Simulation summary

ωB97X-D3(BJ) predicts that gaseous Ir(Me-amd)(C2H4)2⁺ (doublet, cation of: (N,N'-dimethylacetamidinato)bis(ethylene)iridium) has a largest C2H4-Ir-N angle of 163 degrees and a θ_N-Ir-N of 64 °.